Q: What does r2SCAN give for YNi3CuAl [P2/m]?
A: The E_f is -0.45 eV atom⁻¹.

Q: What does HSE06 give for monoclinic AuPH [C2/c, no. 15]?
A: The computed energy band gap is 3.93 eV.

Q: What does r2SCAN+rVV10 give for monoclinic NiCoO(PO4) [C2/c, no. 15]?
A: The computed E_g^dir is 1.08 eV.

Q: What does r2SCAN+rVV10 give for rhombohedral Re3Se2Br5 [R3, no. 146]?
A: The density is 6.24 g/cm3, the energy relative to competing phases is 48 meV per atom and the cohesive energy is 4.15 eV atom⁻¹.

Task: estimate the HSE06 result for Sr-åkermanite (Sr2MgSi2O7) [P-421m].
Answer: net magnetization 0.00 Bohr magnetons per atom

Q: What does PBE give for orthorhombic EuNiIn2 [Cmcm, no. 63]?
A: The E_f is -0.40 eV atom⁻¹.

Task: estimate the anisotropic Eliashberg theory in PBEsol result for cubic PaAl3 [Pm-3m, no. 221].
Answer: superconducting transition temperature from anisotropic Eliashberg theory 0.0 K

Q: What does r2SCAN+U give for hexagonal NiO [P6_3/mmc, no. 194]?
A: The largest altermagnetic band splitting is 0.15 eV and the stabilization energy of the best altermagnetic state over the best non-altermagnetic state is 24.8 meV per magnetic atom.

Task: estimate the r2SCAN result for BaMnBiSb [Imm2].
Answer: net magnetization 0.00 Bohr magnetons per atom

Q: What does r2SCAN give for cubic Co3Rh4In [Im-3m, no. 229]?
A: The E_f is -0.06 eV atom⁻¹.

Q: What does r2SCAN+rVV10 give for orthorhombic AlOBr [Pmmn, no. 59]?
A: The E_f is -2.38 eV atom⁻¹.

Task: estimate the r2SCAN+rVV10 result for Cr3TiO6 [P1].
Answer: E_f -2.65 eV atom⁻¹

Q: What does PBEsol+DMFT at 600 K with a fixed double counting give for ThMn2Si2 [I4/mmm] (double counting: fixed, kelvin: 600)?
A: The proportion of states on the magnetic ions at the poorer edge of the DMFT band gap, defined as 0 if the gap is absent or set by a broad band is 0.0 %.

Task: estimate the the RPA on formation and cohesion (on PBEsol's orbitals) result for orthorhombic CaSn [Cmcm, no. 63].
Answer: cohesive energy in the random-phase approximation 2.97 eV atom⁻¹

Task: estimate the r2SCAN result for rhombohedral CsCu3Se2 [R-3m, no. 166].
Answer: O2 uptake by weight in the first reaction step 6.0 %

Task: estimate the the learned potential PET-MAD, at its own relaxed structure and not DFT's result for triclinic ordered Cs0.5K0.5NbO3 [P-1, no. 2].
Answer: volume from machine-learning force field relaxation without DFT refinement 17.70 Å^3/atom, ΔE_f (MLIP-only relaxation) -2.722 eV atom⁻¹ and energy above the convex hull after relaxation with a machine-learned potential alone 34 meV per atom